Simulation summary

Li<sub>2</sub>NiN [P-3m1] | r2SCAN meta-GGA | density: 3.37 g/cm³ | cohesive energy: 3.56 eV/atom